DFT results

DFT (r2SCAN) gives F on N's site with added H near the interface of Al2O3 on GaN(0001) (6.2 Å into the GaN from interface 1, the Ga face, (0001), of GaN against Al2O3) (remark: one site in one model; not checked against measurements) a binding energy of H referenced to interstitial H (5.1 Å into GaN), Fermi energy at the VBM of GaN, positive = bound of -0.60 eV, a H binding energy, interstitial reference 5.1 Å into the GaN (positive = bound), E<sub>F</sub> at the GaN midgap of 0.30 eV and a dissociation energy to interstitial H 5.1 Å inside the GaN, Fermi level at the bottom of the GaN conduction band of 1.78 eV.